According to transition-state theory on r2SCAN+rVV10, tetrakis(dimethylamido)hafnium adsorbed on a full inhibitor layer of CF3C2H4SH (bound by CF3C2H4SH + OH* → C3H4SF3* + H2O; 3.3 per nm²) on amorphous HfO2 surface bearing 6.7 OH groups per nm² (A = 1.19 nm² per cell) (remark: not checked against measurements; one patch of a glass that a learned potential made; with estimated vibrations) has an Arrhenius desorption activation energy of the intact molecule at 250 °C of 0.69 eV, a log10 of the pre-exponential for desorption of the adsorbed molecule without reaction, in s⁻¹, at 250 °C of 19.1, a decadic logarithm of the molecular desorption rate constant in s⁻¹ at 150 °C of 10.9 and a decadic logarithm of the molecular desorption rate constant in s⁻¹ at 250 °C of 12.5. According to transition-state theory on optB88-vdW//r2SCAN+rVV10, the reaction HfCl4 → HfCl3* + Cl* at a full inhibitor layer of benzoic acid (bound by PhCOOH → C7H5O2* + ½ H2; 2.0 per nm²) on bare W(110) (1.48 nm² cell, gas at 10 Pa) (remark: not checked against measurements; from a constrained structure, not a true saddle; no saddle was found; the inhibitors move aside, over an unknown barrier; the product can fall back, so it assumes a further step that takes 1 s; with estimated vibrations) has a log10(net TOF / s⁻¹) at 150 °C, without competing reactions of -4.7, a log10(net TOF / s⁻¹) at 250 °C, without competing reactions of -6.4 and a log10(net TOF / s⁻¹) at 350 °C, without competing reactions of -7.6.